Calculated properties

Formula & Case & Functional & Calculated Eg (direct) [eV] & measured \\
\hline
51R-carborundum & (0001) in-plane biaxial strain of +0.5% & GGA-PBEsol & 2.980 & unstrained SiC (cubic, F-43m): smallest direct gap 6.0 eV (300 K) \\